Calculated properties

| crystal | case | theory | remark | infrared intensity (per cell, field normal to the surface) [km/mol] |
|---|---|---|---|---|
| SiO2(101) (α-cristobalite, 4.9 single silanols/nm²) | band of the O-H stretch of weakly hydrogen-bonded OH bonded to Si (the higher in wavenumber of 2 such; 2 modes per cell) at the reacting site before the step Zr-O-H* + HfCl4 → Zr-O-HfCl3* + HCl (earlier: ZrCl4 binds at O-H and loses Cl as HCl, then H2O replaces the grafted group's Cl with OH, releasing HCl (three times)), 1.6 nm² cell | r²SCAN+rVV10 | not checked against measurements | 17 |